## H-elimination step cyclo[CH(CH2CH3)CH2CH2CH2CH2]* → cyclo[C(CH2CH3)CH2CH2CH2CH2]* + H* on an Ru(10-11) slab
harmonic transition-state theory on optB88-vdW//rev-vdW-DF2 results
remark: the same calculation in rev-vdW-DF2 missed its lab check on barriers
log10 of the forward rate constant in s⁻¹ at 200 °C: 5.7
log10 of the forward rate constant in s⁻¹ at 300 °C: 6.8
log10 of the forward rate constant in s⁻¹ at 400 °C: 7.5
log10 of the reverse rate coefficient in s⁻¹ per surface site at 300 °C, for unit coverages of the reacting species: 6.7
common logarithm of the reaction probability per molecule striking the surface from the gas at 300 °C: -0.9